Calculated properties

potassium hexahydroxoplumbate(IV) (R-3, #148) by the RPA on the volume (on r2SCAN's orbitals) -> volume by the RPA 10.88 Å³ per atom